* Sr3AsP in P21/c: r2SCAN+rVV10 root mean square displacement (RMSD) of Sr along the crystallographic a axis at 298 K 0.105 Å, b-axis RMS displacement of Sr at 298 K 0.115 Å, rms displacement of Sr along c at 298 K 0.115 Å, root mean square displacement (RMSD) of As along the crystallographic a axis at 298 K 0.099 Å, b-axis RMS displacement of As at 298 K 0.112 Å, rms displacement of As along c at 298 K 0.109 Å
* Gd3(BO3)2F3 in C2/c: r²SCAN root mean square displacement (RMSD) of Gd along the crystallographic a axis at 298 K 0.074 Å, b-axis RMS displacement of Gd at 298 K 0.067 Å, rms displacement of Gd along c at 298 K 0.064 Å, root mean square displacement (RMSD) of B along the crystallographic a axis at 298 K 0.077 Å, b-axis RMS displacement of B at 298 K 0.074 Å, rms displacement of B along c at 298 K 0.065 Å
* CuAlP2S6 in No. 146: r2SCAN+rVV10 rms displacement of S along c at 298 K 0.138 Å, root-mean-square displacement of sulfur perpendicular to the c axis at 298 K 0.093 Å
* perovskite YFeO3: r2SCAN+U root mean square displacement (RMSD) of Y along the crystallographic a axis at 298 K 0.063 Å, b-axis RMS displacement of Y at 298 K 0.073 Å, rms displacement of Y along c at 298 K 0.070 Å, root mean square displacement (RMSD) of Fe along the crystallographic a axis at 298 K 0.063 Å, b-axis RMS displacement of Fe at 298 K 0.061 Å, rms displacement of Fe along c at 298 K 0.063 Å
* V5S8 in C2/m: r²SCAN root mean square displacement (RMSD) of V along the crystallographic a axis at 298 K 0.079 Å, b-axis RMS displacement of V at 298 K 0.076 Å, rms displacement of V along c at 298 K 0.076 Å, root mean square displacement (RMSD) of S along the crystallographic a axis at 298 K 0.079 Å, b-axis RMS displacement of S at 298 K 0.076 Å, rms displacement of S along c at 298 K 0.078 Å
* lanthanum copper selenide (LaCuSe2) in No. 14: r²SCAN root mean square displacement (RMSD) of Se along the crystallographic a axis at 298 K 0.095 Å, b-axis RMS displacement of Se at 298 K 0.088 Å, rms displacement of Se along c at 298 K 0.092 Å
* orthorhombic PbCl2: r2SCAN+rVV10 root mean square displacement (RMSD) of Pb along the crystallographic a axis at 298 K 0.151 Å, b-axis RMS displacement of Pb at 298 K 0.147 Å, rms displacement of Pb along c at 298 K 0.143 Å, root mean square displacement (RMSD) of Cl along the crystallographic a axis at 298 K 0.138 Å, b-axis RMS displacement of Cl at 298 K 0.137 Å, rms displacement of Cl along c at 298 K 0.136 Å
* yttrium zinc nitride (YZn3N3) in No. 194: r²SCAN rms displacement of Y along c at 298 K 0.072 Å, root-mean-square displacement of yttrium perpendicular to the c axis at 298 K 0.058 Å, rms displacement of Zn along c at 298 K 0.080 Å, root-mean-square displacement of zinc perpendicular to the c axis at 298 K 0.086 Å, rms displacement of N along c at 298 K 0.071 Å, root-mean-square displacement of nitrogen perpendicular to the c axis at 298 K 0.069 Å
* C2HN3 in No. 36: r²SCAN root mean square displacement (RMSD) of N along the crystallographic a axis at 298 K 0.052 Å, b-axis RMS displacement of N at 298 K 0.050 Å, rms displacement of N along c at 298 K 0.048 Å
* platinum tin selenide (Pt2SnSe6) in No. 12: r2SCAN+rVV10 root mean square displacement (RMSD) of Se along the crystallographic a axis at 298 K 0.096 Å, b-axis RMS displacement of Se at 298 K 0.084 Å, rms displacement of Se along c at 298 K 0.091 Å
* calcium manganese sulfide (Ca5MnS6) in No. 12: r²SCAN root mean square displacement (RMSD) of Ca along the crystallographic a axis at 298 K 0.090 Å, b-axis RMS displacement of Ca at 298 K 0.089 Å, rms displacement of Ca along c at 298 K 0.090 Å, root mean square displacement (RMSD) of Mn along the crystallographic a axis at 298 K 0.125 Å, b-axis RMS displacement of Mn at 298 K 0.127 Å, rms displacement of Mn along c at 298 K 0.126 Å
* LiHo3Ge2O8F2 in No. 15: r²SCAN root mean square displacement (RMSD) of Ge along the crystallographic a axis at 298 K 0.068 Å, b-axis RMS displacement of Ge at 298 K 0.059 Å, rms displacement of Ge along c at 298 K 0.064 Å, root mean square displacement (RMSD) of O along the crystallographic a axis at 298 K 0.086 Å, b-axis RMS displacement of O at 298 K 0.080 Å, rms displacement of O along c at 298 K 0.084 Å
* MgSiTeO6 in No. 163: r²SCAN rms displacement of O along c at 298 K 0.070 Å, root-mean-square displacement of oxygen perpendicular to the c axis at 298 K 0.065 Å
* Ag3PSe4 in No. 31: r²SCAN root mean square displacement (RMSD) of Ag along the crystallographic a axis at 298 K 0.203 Å, b-axis RMS displacement of Ag at 298 K 0.187 Å, rms displacement of Ag along c at 298 K 0.197 Å, root mean square displacement (RMSD) of P along the crystallographic a axis at 298 K 0.118 Å, b-axis RMS displacement of P at 298 K 0.114 Å, rms displacement of P along c at 298 K 0.115 Å
* CuAl2CrTi2S8 in Cm: r²SCAN root mean square displacement (RMSD) of Cr along the crystallographic a axis at 298 K 0.079 Å, b-axis RMS displacement of Cr at 298 K 0.078 Å, rms displacement of Cr along c at 298 K 0.075 Å, root mean square displacement (RMSD) of Ti along the crystallographic a axis at 298 K 0.087 Å, b-axis RMS displacement of Ti at 298 K 0.083 Å, rms displacement of Ti along c at 298 K 0.083 Å
* Na2CaP4O12 in P4/nbm: r²SCAN rms displacement of O along c at 298 K 0.093 Å, root-mean-square displacement of oxygen perpendicular to the c axis at 298 K 0.094 Å
* gallium oxide (GaO) in No. 92: r²SCAN rms displacement of Ga along c at 298 K 0.071 Å, root-mean-square displacement of gallium perpendicular to the c axis at 298 K 0.086 Å, rms displacement of O along c at 298 K 0.082 Å, root-mean-square displacement of oxygen perpendicular to the c axis at 298 K 0.112 Å
* barium gallium fluoride (BaGaF5) in No. 19: r²SCAN root mean square displacement (RMSD) of F along the crystallographic a axis at 298 K 0.123 Å, b-axis RMS displacement of F at 298 K 0.120 Å, rms displacement of F along c at 298 K 0.113 Å
* CsNa2Cl3·2H2O in No. 15: r²SCAN root mean square displacement (RMSD) of Cl along the crystallographic a axis at 298 K 0.152 Å, b-axis RMS displacement of Cl at 298 K 0.153 Å, rms displacement of Cl along c at 298 K 0.168 Å
* nickel boride (Ni2B) in No. 140: r²SCAN rms displacement of Ni along c at 298 K 0.063 Å, root-mean-square displacement of nickel perpendicular to the c axis at 298 K 0.063 Å, rms displacement of B along c at 298 K 0.085 Å, root-mean-square displacement of boron perpendicular to the c axis at 298 K 0.070 Å
* strontium cadmium phosphide (SrCd2P2) in No. 164: r²SCAN rms displacement of Sr along c at 298 K 0.097 Å, root-mean-square displacement of strontium perpendicular to the c axis at 298 K 0.095 Å, rms displacement of Cd along c at 298 K 0.109 Å, root-mean-square displacement of cadmium perpendicular to the c axis at 298 K 0.102 Å, rms displacement of P along c at 298 K 0.095 Å, root-mean-square displacement of phosphorus perpendicular to the c axis at 298 K 0.087 Å
* RbY(SeO3)2 in Pnma: r²SCAN root mean square displacement (RMSD) of Se along the crystallographic a axis at 298 K 0.111 Å, b-axis RMS displacement of Se at 298 K 0.099 Å, rms displacement of Se along c at 298 K 0.136 Å, root mean square displacement (RMSD) of O along the crystallographic a axis at 298 K 0.151 Å, b-axis RMS displacement of O at 298 K 0.117 Å, rms displacement of O along c at 298 K 0.153 Å
* Sr2ZnWO6 in P21/c: r²SCAN root mean square displacement (RMSD) of Sr along the crystallographic a axis at 298 K 0.089 Å, b-axis RMS displacement of Sr at 298 K 0.094 Å, rms displacement of Sr along c at 298 K 0.092 Å, root mean square displacement (RMSD) of Zn along the crystallographic a axis at 298 K 0.077 Å, b-axis RMS displacement of Zn at 298 K 0.076 Å, rms displacement of Zn along c at 298 K 0.081 Å
* zinc palladium fluoride (Zn2PdF6) in No. 162: r²SCAN rms displacement of Zn along c at 298 K 0.105 Å, root-mean-square displacement of zinc perpendicular to the c axis at 298 K 0.083 Å, rms displacement of Pd along c at 298 K 0.076 Å, root-mean-square displacement of palladium perpendicular to the c axis at 298 K 0.078 Å, rms displacement of F along c at 298 K 0.114 Å, root-mean-square displacement of fluorine perpendicular to the c axis at 298 K 0.103 Å